DFT results

compound; space group; case; theory; remark; result
rhombohedral PbGeSSe; #160; -; PET-OMAD-S (machine-learned potential); -; "elastic constant C11 75.89 GPa; elastic constant C12 31.68 GPa; elastic constant C13 35.43 GPa; elastic constant C33 57.10 GPa; elastic constant C44 -1.46 GPa"
rhombohedral Pd3Au3In2; #166; -; MACE-MPA-0 (machine-learned potential); -; "elastic constant C11 172.3 GPa; elastic constant C12 109.6 GPa; elastic constant C13 72.59 GPa; elastic constant C33 123.5 GPa; elastic constant C44 11.21 GPa"
cubic Mn6FePd; #200; -; r²SCAN; "not the ground state; doubtful"; "elastic constant C11 183.0 GPa; elastic constant C12 32.15 GPa; elastic constant C44 -26.58 GPa"
beta-Ti; -; -; GGA-PBE; doubtful: the cell is unstable against strain in DFT; "elastic constant C11 92.25 GPa; elastic constant C12 113.2 GPa; elastic constant C44 41.39 GPa"
trigonal SnO2; #154; -; r²SCAN; -; "elastic constant C11 16.61 GPa; elastic constant C12 13.39 GPa; elastic constant C13 8.03 GPa; elastic constant C33 46.02 GPa; elastic constant C44 2.00 GPa"
trigonal Pb2HgSTe2; #156; using the Cd2HgSTe2 cell parameters; GGA-PBEsol; -; "elastic constant C11 37.33 GPa; elastic constant C12 44.13 GPa; elastic constant C13 43.55 GPa; elastic constant C33 73.42 GPa; elastic constant C44 -53.79 GPa"
tetragonal CoAl3; #123; -; PET-OMat-S (machine-learned potential); -; "elastic constant C11 221.5 GPa; elastic constant C12 83.71 GPa; elastic constant C13 27.16 GPa; elastic constant C33 156.7 GPa; elastic constant C44 -19.68 GPa"
Cu2O; Fm-3m; -; PBE+D4; doubtful: the cell is unstable against strain in DFT; "elastic constant C11 158.8 GPa; elastic constant C12 114.0 GPa; elastic constant C44 -25.30 GPa"
NaLiHg2Te2; P-3m1; -; PET-OMat-S (machine-learned potential); -; "elastic constant C11 24.75 GPa; elastic constant C12 60.14 GPa; elastic constant C13 11.16 GPa; elastic constant C33 18.70 GPa; elastic constant C44 3.97 GPa"
trigonal Ta2AgCu3; #156; -; EAM (force field); -; "elastic constant C11 64.74 GPa; elastic constant C12 216.6 GPa; elastic constant C13 57.97 GPa; elastic constant C33 195.9 GPa; elastic constant C44 13.58 GPa"
TaRuGe; P4/nmm; -; MACE-MPA-0 (machine-learned potential); -; "elastic constant C11 132.2 GPa; elastic constant C12 198.8 GPa; elastic constant C13 141.7 GPa; elastic constant C33 393.2 GPa; elastic constant C44 13.04 GPa"
rhombohedral Cd; #166; -; PET-MAD-S 1.6 (machine-learned potential); -; "elastic constant C11 62.06 GPa; elastic constant C12 52.51 GPa; elastic constant C13 37.24 GPa; elastic constant C33 43.87 GPa; elastic constant C44 -8.90 GPa"
LaBiAl2O6; P-3m1; -; MACE-MPA-0 (machine-learned potential); -; "elastic constant C11 112.6 GPa; elastic constant C12 171.7 GPa; elastic constant C13 140.2 GPa; elastic constant C33 279.6 GPa; elastic constant C44 106.1 GPa"
tetragonal AlNbO4; #115; -; GGA-PBEsol; doubtful: the cell is unstable against strain in DFT; "elastic constant C11 383.2 GPa; elastic constant C12 272.4 GPa; elastic constant C13 75.09 GPa; elastic constant C33 288.2 GPa; elastic constant C44 -710.3 GPa"
trigonal Na2CuBr3; #164; -; GGA-PBEsol; doubtful: the cell is unstable against strain in DFT; "elastic constant C11 33.52 GPa; elastic constant C12 40.52 GPa; elastic constant C13 22.61 GPa; elastic constant C33 47.10 GPa; elastic constant C44 12.19 GPa"
cubic Ni4Al3Pt; #229; -; PET-OMat-S (machine-learned potential); -; "elastic constant C11 173.4 GPa; elastic constant C12 180.4 GPa; elastic constant C44 141.5 GPa"
hexagonal Sc2BiAlO6; #187; -; SevenNet-0 (machine-learned potential); -; "elastic constant C11 201.7 GPa; elastic constant C12 217.4 GPa; elastic constant C13 109.5 GPa; elastic constant C33 233.3 GPa; elastic constant C44 50.08 GPa"
tetragonal KNa2BN2; #139; -; DFT-LDA; -; "elastic constant C11 92.08 GPa; elastic constant C12 23.37 GPa; elastic constant C13 40.52 GPa; elastic constant C33 92.11 GPa; elastic constant C44 -3.80 GPa"
DyBi2O4F; P4/mmm; -; SevenNet-l3i5 (machine-learned potential); -; "elastic constant C11 174.1 GPa; elastic constant C12 86.85 GPa; elastic constant C13 25.16 GPa; elastic constant C33 113.3 GPa; elastic constant C44 -27.64 GPa"
cubic CuAl; #221; -; AM05; doubtful: the cell is unstable against strain in DFT; "elastic constant C11 116.1 GPa; elastic constant C12 133.6 GPa; elastic constant C44 57.48 GPa"
trigonal RbAu3AsI; #156; -; PET-OMat-S (machine-learned potential); -; "elastic constant C11 13.43 GPa; elastic constant C12 15.43 GPa; elastic constant C13 6.49 GPa; elastic constant C33 8.16 GPa; elastic constant C44 -12.43 GPa"
tetragonal CaSnO2; #99; -; PBE+D3(BJ); doubtful: the cell is unstable against strain in DFT; "elastic constant C11 72.27 GPa; elastic constant C12 80.91 GPa; elastic constant C13 25.43 GPa; elastic constant C33 24.08 GPa; elastic constant C44 8.65 GPa"
AgCu2Sn; F-43m; -; MACE-MPA-0 (machine-learned potential); -; "elastic constant C11 75.56 GPa; elastic constant C12 101.2 GPa; elastic constant C44 19.89 GPa"
tetragonal LaOF; -; -; PET-OMat-S+D3(BJ) (machine-learned potential); doubtful: the cell is unstable against strain in DFT; "elastic constant C11 133.4 GPa; elastic constant C12 22.85 GPa; elastic constant C13 67.67 GPa; elastic constant C33 164.8 GPa; elastic constant C44 -3.36 GPa"